Crystal, Case, Method, Remark, Thermochemical threshold energy at 0 K [eV]
F⁺ + CF3OCCF2 + 2e⁻ channel in electron ionization of gaseous CF3OCF=CF2, parent molecule: perfluoro(methyl vinyl ether), ωB97M-V//ωB97X-D3(BJ), -, 22.74
gas-phase dissociative ionization e⁻ + Ta(tBu)F4 → TaF4 + tBu⁺ + 2 e⁻, -, r2SCAN-D4//ωB97X-D3(BJ), not checked against measurements, 9.25
the gas-phase dissociative ionization e⁻ + AlF2Br → AlF2⁺ + Br + 2 e⁻, -, ωB97M-V//ωB97X-D3(BJ), not checked against measurements, 12.84
the gas-phase dissociative electron attachment e⁻ + InO → In + O⁻, -, B2GP-PLYP-D3(BJ)//ωB97X-D3(BJ), not checked against measurements, 1.91
gas-phase dissociative ionization e⁻ + SnMe3(OAc) → SnMe2(OAc) + CH3⁺ + 2 e⁻, -, r2SCAN-D4//ωB97X-D3(BJ), not checked against measurements, 12.81
gas-phase ion-pair formation e⁻ + MoOCl(OEt) → MoCl(OEt)⁺ + O⁻ + e⁻, -, ωB97M-V//ωB97X-D3(BJ), not checked against measurements, 12.49
the gas-phase dissociative electron attachment e⁻ + BCl2(OSiH3) → BCl2⁻ + SiH3O, -, PBE0-D3(BJ)//ωB97X-D3(BJ), not checked against measurements, 5.03
H⁻ + SnBr⁺ ion-pair channel of gas-phase SnHBr under electron impact, -, ωB97M-V//ωB97X-D3(BJ), not checked against measurements, 8.83
gas-phase dissociative electron attachment e⁻ + Ni(MeCp)2 → Ni(MeCp)⁻ + MeCp, -, B2GP-PLYP-D3(BJ)//ωB97X-D3(BJ), not checked against measurements; a ground state's spin is unsure, 2.35
the gas-phase dissociative electron attachment e⁻ + CH2SH → CH2⁻ + SH, parent molecule: sulfanylmethyl radical, r2SCAN-D4//ωB97X-D3(BJ), not checked against measurements, 3.21
the gas-phase dissociative ionization e⁻ + SiF2(OH) → SiF(OH) + F⁺ + 2 e⁻, -, PBE0-D3(BJ)//ωB97X-D3(BJ), not checked against measurements, 21.95
C2H3⁻ formation by dissociative electron capture in gaseous SnH3(vinyl) with loss of neutral SnH3, -, r2SCAN-D4//ωB97X-D3(BJ), not checked against measurements, 2.48